| Crystal | Symmetry | System | Theory | Remark | Result |
|---|---|---|---|---|---|
| wurtzite AlN | - | H_i-C_N pair, charge +1, Cs symmetry, local vibrational mode: the 2nd highest of 2, a bend or wag of H across its bond to C | r2SCAN | may lie within the host's longitudinal optical band | harmonic vibrational frequency 918 1/cm |
| a-Ga-Zn-O (cation ratio Ga:Zn = 1:2) | - | O atom (of those within 4 Å) whose 1s level changes most at an O vacancy (charge 0) | LAK with a full core hole on r2SCAN geometries | such values missed their lab check; a learned potential made the glass; some sites include a lasting rearrangement of the glass | E_centroid (O K-edge XAS, 528–548 eV, 1 eV broadening, calibrated to expt. ZnO peak, avg. of the 6 sites bonded to 2 Ga + 1 Zn) 538.63 eV; E_centroid (O K-edge XAS, 528–548 eV, 1 eV broadening, calibrated to expt. ZnO peak, avg. of the 5 sites bonded to 1 Ga + 2 Zn) 538.56 eV; E_centroid (O K-edge XAS, 528–548 eV, 1 eV broadening, calibrated to expt. ZnO peak, avg. of the 5 sites bonded to 1 Ga + 3 Zn) 538.66 eV; centroid of the O K-edge X-ray absorption spectrum between 528 and 548 eV, broadened by 1 eV, aligned to the experimental peak of ZnO and averaged over the 8 sites where O is coordinated by 4 Zn 538.60 eV; O K-edge XAS onset shift vs. the same atom without the defect (mean of 28 sites) -0.30 eV; O K-edge XANES onset shift vs. the same atom without the defect (min of 28 sites) -1.06 eV |
| TiO2 in the rutile structure with Ti partially replaced by Mg and Sb (4 and 8, respectively, in 12 formula units) | - | lowest arrangement found, stress-free, space group P42/mnm, the ideal rutile cell's axes a ≤ b | LDA | the same calculation in r2SCAN+rVV10 missed its lab check; undoped rutile TiO2 comes out much too soft | soft phonon frequency for polarization along a 257 1/cm; ω_soft (E ∥ b) 257 1/cm; soft-mode wavenumber along c 490 1/cm; soft-mode share of the a-axis lattice permittivity 0.24; soft-mode fraction of the ionic dielectric constant along b 0.24; soft-mode fraction of the ionic dielectric constant along c 0.93 |
| cubic Sc2O3 | Ia-3 | Al_Sc, charge -1, C1 but nearly S6 symmetry, atom: the defect's Al, with 6 O as neighbours | PBEsol at r2SCAN's lattice | - | Einstein wavenumber ν̃_E in the stiffest direction with the remaining atoms held fixed 392 1/cm |
| elementary step Ru(acac)2(CO)2* → Ru(CH3C(O)CHC(CH2)O)(acac)(CO)2* + H* on Ru(0001) with 5.0 O nm⁻² preadsorbed | - | 1.59 nm² cell, acac: acetylacetonate | RPBE//rev-vdW-DF2 | any barrier to entering the layer is left out | transition-state energy referenced to the vapour-phase reactant 1.23 eV |
| interstitial H near the interfaces of the Si(001)/SiO2/ZrO2 stack | - | 2.7 Å into the amorphous SiO2 from interface 3, the second interface of SiO2 with ZrO2, bonded to 1 O at charge +1, bonded to 1 Si at charge -1, Fermi level at the VBM of Si, against H2 molecules | HSE06 | one site in one model; not converged with the cell's size; not checked against measurements | E_form(q = -1) 0.76 eV |
| hexagonal La2O3 | P-3m1 | Hf on La's site next to Hf on La's site, charge +1, spin 1/2, about C1 symmetry, nucleus: La with 7 O at 2.40 to 2.85 Å, 5.08 Å from the atom with the most spin | HSE06 | this charge is never the stable one; the isotropic part lacks core polarization | lanthanum-139 principal hyperfine constant closest to zero -5.91 MHz; middle eigenvalue of the ¹³⁹La hyperfine interaction tensor (ordered by absolute value) -14.3 MHz; ¹³⁹La A-tensor principal component (largest in magnitude) -15.6 MHz |
| rutile TiO2 | P4_2/mnm | Rh_Ti, charge +1, spin 1, about Cs symmetry, nucleus: Ti with 6 O at 1.92 to 2.04 Å, 2.99 Å from the atom with the most spin, mean of 2 alike | HSE06 | - | integrated spin magnetization in the atom's Voronoi volume -0.008 electrons; p-orbital spin population in the atom's PAW sphere -0.001 electrons; integrated d spin density inside the atomic PAW sphere -0.007 electrons |
| monoclinic ZrO2 | P2_1/c | V_O-Hf_Zr pair, charge 0, on the O site with 4 Zr at 2.15 to 2.27 Å | r2SCAN | such values missed their lab check | ΔE_B(O 1s) relative to the perfect crystal (initial state, mean of 2 atoms 2.1 Å from the defect centre) 0.06 eV; ΔE_B(O 1s) relative to the perfect crystal (initial state, mean of 2 atoms 2.3 Å from the defect centre) 0.01 eV; ΔE_B(O 1s) w.r.t. perfect bulk (initial-state approx., 1 atom, 2.9 Å from defect center) 0.07 eV; ΔE_B(O 1s) w.r.t. perfect bulk (initial-state approx., 1 atom, 3.0 Å from defect center) 0.01 eV; ΔE_B(O 1s) relative to the perfect crystal (initial state, mean of 2 atoms 3.2 Å from the defect centre) 0.01 eV; ΔE_B(O 1s) relative to the perfect crystal (initial state, mean of 2 atoms 3.4 Å from the defect centre) 0.15 eV |
| HfZrO4 | Pc | Ti_Hf-La_Zr pair, polar orthorhombic phase, Hf and Zr in alternate (001) planes, charge -2, spin 1/2, about C1 symmetry, nucleus: O with 1 Hf at 2.08 Å, 2 Zr at 2.08 to 2.19 Å and 1 Ti at 2.48 Å, 2.48 Å from the atom with the most spin | r2SCAN on HSE06 geometries | - | nuclear quadrupole coupling constant of ¹⁷O -1.29 MHz; integrated spin magnetization in the atom's Voronoi volume 0.009 electrons |
| amorphous indium gallium zinc oxide with an atomic ratio of In:Ga:Zn = 2:1:3 | - | O atom (bonded to 4 Zn; 3.52 Å from the defect) at an O vacancy (charge +2; the missing O was bonded to 1 In, 1 Ga and 2 Zn; nearest metals Zn at 2.2 Å, Ga at 2.3 Å, Zn at 2.4 Å, In at 2.6 Å and Zn at 3.4 Å) | HSE06 on r2SCAN geometries | such values missed their lab check; a learned potential made the glass | nuclear quadrupole coupling constant C_Q of ¹⁷O -2.73 MHz |
| hafnon (HfSiO4) | - | V_O-Al_Si pair, charge +1, Cs symmetry | HSE06 at r2SCAN's lattice | - | average Al–O bond length over 3 bonds to the defect Al 1.709 angstrom |
| aqueous cleavage of the Si-O bond of Si(OH)2-O in the ring Si(OH)2O(SiH2O)4 (a cluster model of SiO2) by two HF | - | 3 further explicit waters, etchant at 1 mol/L, its parts already together, associative path | ωB97M-V/SMD//B3LYP-D4 | this method missed its lab check | gas-phase ΔE_el part of the activation Gibbs energy at 25 °C -19.2 kJ mol⁻¹; implicit-solvent correction to the activation free energy at 25 °C 0.6 kJ mol⁻¹; zero-point vibrational energy (ZPVE) contribution to the Gibbs energy of activation at 25 °C 9.9 kJ mol⁻¹; thermal contribution to the activation enthalpy (excluding zero-point energy) at 25 °C -1.9 kJ mol⁻¹; −TΔ‡S (25 °C) 61.1 kJ mol⁻¹ |
| baddeleyite-type HfO2 | - | Si_Hf-La_Hf pair, charge -1, C1 symmetry, local vibrational mode: the 3rd highest of 3 | HSE06 at r2SCAN's lattice | its lab check passed, but had no case like this; the structure may be metastable in r2SCAN; may lie within the host's longitudinal optical band | harmonic vibrational frequency 837 1/cm |
| silver solute at the Σ5 (210)[001] coincidence-site-lattice symmetric tilt boundary in bcc tungsten | - | substituting on the most compressed W site, one solute atom per 0.90 nm² | r2SCAN | this method missed its lab check | segregation energy ΔE_seg from a bulk W substitutional site (negative if bound) -0.77 eV |
| cation-codoped polar orthorhombic ZrO2 containing Mg (6.25% of cation sites) and Nb (12.5% of cation sites) | - | stress-free, one quasi-random Zr26Nb4Mg2O64 cell, single domain, axis 1 the long one and 3 along the polarization as counted from fluorite | PBEsol | not checked against measurements | C44 74 GPa; C55 74 GPa; C66 110 GPa |